Computed values

r2SCAN+rVV10 run on MnCH3PO3·H2O (Pnma, #62) finished: ΔEf = -1.3 eV/atom
r2SCAN+rVV10 run on CuAl2SbO6 (P-1, #2) finished: ΔEf = -2.3 eV/atom
r2SCANh run on MgBeSe2 (I-42d, #122) finished: ΔEf = -1.2 eV/atom
r2SCAN meta-GGA run on YScMnNiIr (P2_1/c, #14) finished: ΔEf = -0.6 eV/atom